Computed values

compound	case	method	remark	result
SiO2/Si0.75Ge0.25(001) strained to Si	Si atom (bonded to 3 Si at 2.32 to 2.36 Å and 1 Ge at 2.39 Å; 3.8 Å from the defect's centre; 7.8 Å into the Si0.75Ge0.25 from the interface) at a Ge vacancy (charge -1; spin moment 1 μB; 7.7 Å into the Si0.75Ge0.25 from the interface) in a stack	r2SCAN ΔSCF on HSE06 geometries	atoms' shifts narrowly missed their lab check; one small model of the interface; the alloy is an ordered stand-in; the mean of any spin-split line; the frozen core made Si's shifts 12% too large in test molecules	Si 2p binding energy shift referenced to the average in the interior of defect-free Si0.75Ge0.25 -0.58 eV
amorphous SiO2 with a monoclinic HfO2(001) overlayer	Si atom (bonded to 1 F at 1.57 Å and 3 O at 1.61 to 1.67 Å; bonded to the added F; 1.4 Å into the amorphous SiO2 from the interface) at an O vacancy with added 2 F (charge 0; 0.1 Å into the amorphous SiO2 from the interface) in a stack	r2SCAN ΔSCF on HSE06 geometries	atoms' shifts narrowly missed their lab check; one small model of the interface; atoms move off their sites; the frozen core made Si's shifts 12% too large in test molecules	Si 2p chemical shift relative to the same atom in the absence of the defect 0.81 eV
Si3N4 on the polar faces of Al0.25Ga0.75N	Si atom (bonded to 3 N at 1.71 to 1.79 Å and 1 Se at 2.27 Å; bonded to the added Se; 2.1 Å into the amorphous Si3N4 from the interface at the metal face (0001) of Al0.25Ga0.75N) at an N dangling bond (backed by two Si and one Al) with Se in place of the N (charge 0; 1.4 Å into the amorphous Si3N4 from the interface at the metal face (0001) of Al0.25Ga0.75N) in a stack	r2SCAN ΔSCF on HSE06 geometries	atoms' shifts narrowly missed their lab check; one small model of the interface; the frozen core made Si's shifts 12% too large in test molecules	Si 2p chemical shift relative to the same atom in the absence of the defect -0.39 eV
SiO2 on (11-20) 4H-SiC	Si atom (bonded to 2 O at 1.76 to 1.79 Å, 1 C at 1.81 Å and 1 Si at 2.31 Å; 2.6 Å from the defect's centre; 0.8 Å into the amorphous SiO2 from the interface) at Si on C's site (charge +2; 0.3 Å into the 4H-SiC from the interface) in a stack	r2SCAN ΔSCF on HSE06 geometries	atoms' shifts narrowly missed their lab check; one small model of the interface; includes a wider rearrangement of the stack; atoms move off their sites; the frozen core made Si's shifts 12% too large in test molecules; includes this model's interface dipole; not converged with the cell's size	Si 2p BE shift (reference: mean peak position inside defect-free 4H-SiC) 2.15 eV
SiO2 film on the Si(001) substrate in model 3	Si atom (bonded to 1 O at 1.64 Å, 1 N at 1.71 Å and 2 Si at 2.29 to 2.34 Å; bonded to the added N; 2.5 Å into the Si from the interface) at a regular Si-Si bond with added NH (charge 0; 1.2 Å into the Si from the interface) in a stack	r2SCAN ΔSCF on HSE06 geometries	atoms' shifts narrowly missed their lab check; one small model of the interface; the frozen core made Si's shifts 12% too large in test molecules	Si 2p core-level shift relative to the mean binding energy inside defect-free Si 1.03 eV